gaseous CF3OCHF2, name: difluoromethyl trifluoromethyl ether by binary-encounter-Bethe (BEB) theory on G0W0 levels//ωB97X-D3(BJ) (remark: not checked against measurements) → total electron-impact ionization cross section at 200 eV 9.52 Å², total electron-impact ionization cross section at 500 eV 6.37 Å², total electron-impact ionization cross section at 1000 eV 4.08 Å²
gaseous n-C3F7OCH3, name: heptafluoropropyl methyl ether by binary-encounter-Bethe (BEB) theory on G0W0 levels//ωB97X-D3(BJ) (remark: not checked against measurements) → total electron-impact ionization cross section at 200 eV 15.1 Å², total electron-impact ionization cross section at 500 eV 9.98 Å², total electron-impact ionization cross section at 1000 eV 6.35 Å²